Crystal; Space group; Method; Energy of formation [eV/atom]
Al2Co3Nb; P4/mmm; DFT (r2SCAN); -0.37